Simulation summary

* berlinite (aluminum phosphate): r2SCAN energy above the convex hull 0.0 meV atom⁻¹, cohesive energy Ec 5.92 eV/atom, density 2.61 g/cm^3 [experiment: density 2.59 g/cm³ (hexagonal, 298 K)]
* CuC2S2O6F6 (space group P-1): r2SCAN+rVV10 energy above the convex hull 128 meV atom⁻¹, cohesive energy Ec 4.30 eV/atom, density 2.89 g/cm^3
* zinc palladium platinum oxide (ZnPdPt2O6) (space group Cmmm): r2SCAN energy above the convex hull 0.0 meV atom⁻¹, cohesive energy Ec 4.26 eV/atom, density 9.80 g/cm^3, ΔEf with SOC -0.879 eV/atom
* RhSrTeO6 (space group P312): r2SCAN energy above the convex hull 9 meV atom⁻¹, cohesive energy Ec 4.57 eV/atom, density 5.42 g/cm^3, ΔEf with SOC -1.612 eV/atom